1. α-cristobalite SiO2 (P4_12_12), +1% biaxial strain in the (001) plane, other dimensions held: mTASK calculated E_g 9.30 eV; vs measured: unstrained SiO2 (hexagonal, P3121): band gap = 8.9 eV (direct)
2. Sc4PdAg3 (P4/mmm): PBEsol E_f -0.45 eV per atom
3. MgGa2SiN4 (I-42m): r2SCAN+D3(BJ) static relative permittivity 8.9
4. NaAgAl2S4 (I-4), +2% biaxial strain in the (001) plane, other dimensions held: N12 energy relative to the unstrained structure 5.618 meV/atom, mean in-plane normal stress in the tension-positive convention 2.341 GPa
5. MgCd2CoO4 (R3m): PET-OMat-S (machine-learned potential) (remark: not the ground state) single-crystal elastic constant C44 18.96 GPa, Poisson's ratio (Voigt–Reuss–Hill average) 0.387, longitudinal wave speed c_L in a polycrystal 5.047 km s⁻¹, v_t (polycrystal) 2.170 km s⁻¹, θ_D from the mean sound velocity 298.9 K
6. ordered MgSe0.5Te0.5 (R-3m): PET-OMAD-S (machine-learned potential) single-crystal elastic constant C44 38.58 GPa, Poisson's ratio (Voigt–Reuss–Hill average) 0.234, longitudinal wave speed c_L in a polycrystal 4.670 km s⁻¹, v_t (polycrystal) 2.751 km s⁻¹, θ_D from the mean sound velocity 319.5 K
7. half-Heusler LaPdBi: PET-OMAD-S (machine-learned potential) cell volume per atom 26.9 Å^3/atom
8. VTe2 (P-3m1), +2.4% shear strain between [1-100] and [0001]: LDA (remark: doubtful) lowest optical phonon frequency at Γ (imaginary shown as negative) 109.8 cm⁻¹
9. HfZr4Zn (P4/mmm): r2SCAN phonon resistivity ρ_ph perpendicular to c at T = 300 K 61.72 μΩ·cm, phonon-limited resistivity along the c axis at 300 K 152.2 μΩ·cm, electron-phonon coupling parameter 1.400, mean free path of electrons at 300 K 1.573 nm
10. Hg3ZnSTe3 (R3m): MVS electron effective mass m* 0.12 m₀
11. MgZnCuInS4 (I-4), +4.5% shear strain between [001] and [110]: LDA energy relative to the unstrained structure 5.049 meV/atom, shearing stress (τ) 1.753 GPa
12. H (Pa-3): QSGW calculated E_g^dir 16.99 eV; vs measured: H2 (solid, P63/mmc): band gap = 15.0 eV (solid molecular hydrogen)